Calculations on Mg3Hg2S4Se (R3m) (+4.5% shear deformation between [11-20] and [0001]) with HSE12 yield a calculated energy gap of 1.80 eV.
With PBEsol, we obtain for CuNa2SbS4 (I-42m) a calculated energy gap of 0.58 eV.
With PBEsol, we obtain for In4Cu3 (C2/m) an average DOS within approximately ±0.2 eV of the Fermi level of 0.373 states/eV per atom.
With mBEEF, we obtain for ZnHg2PbS4 (R3m) a directional harmonic mean hole mass ⟨1/m_h*⟩⁻¹ of 0.392 mₑ.
Calculations on CoIr2Nb (Ama2) with rMS-RPBEl yield an E_f of -0.48 eV per atom.
Calculations on Mn2CoFe3 (C2/m) (-1.6% equibiaxial strain in (001)) with HSEsol yield a calculated energy gap of 0.00 eV.
Calculations on dilithium cyanamide (I4/mmm) (-0.5% equibiaxial strain in (001)) with PBEsol yield a perpendicular strain ε_⊥ along the (001) normal of 0.313 %.
Calculations on tetragonal SrHfO3 (I4/mcm) (-1.5% uniaxial strain along [110]) with SCAN+rVV10 yield a ΔE vs. the undeformed cell of 2.941 meV/atom and a uniaxial normal stress (compression negative) of -4.516 GPa.